Computed values

Ru(0001) surface with a monolayer of hydrogen adsorbed at fcc hollow sites, N atom (in a molecule with no bond to the surface; bonded to 2 C and Si; one of 2 alike) of intact adsorbed SiMe2(NMe2)2, θ = 0.99 nm⁻²; r2SCAN ΔSCF on r2SCAN+rVV10 geometries (remark: not checked against measurements; at best metastable, as a reacted form is lower); initial-state part of the N 1s shift (relative to N bonded to 2 C and Si in gaseous SiMe2(NMe2)2, after adding the adsorbate-free surface's work function): 1.21 eV
Si3N4 on the polar faces of Al0.25Ga0.75N, N atom (bonded to 2 Al at 1.84 to 1.96 Å and 2 Ga at 1.90 to 1.91 Å; 4.6 Å from the defect's centre; 1.3 Å into the Al0.25Ga0.75N from the interface at the N face (000-1) of Al0.25Ga0.75N) at an N vacancy (charge +2; spin moment 1 μB; 5.8 Å into the Al0.25Ga0.75N from the interface at the N face (000-1) of Al0.25Ga0.75N) in a stack; PBEsol ΔSCF on HSE06 geometries (remark: atoms' shifts narrowly missed their lab check; one small model of the interface); N 1s core-level shift in the initial-state approximation, with respect to the same atom in the absence of the defect: 1.29 eV; screening part of the defect-induced N 1s core-level shift (same atom, with vs. without the defect): 0.14 eV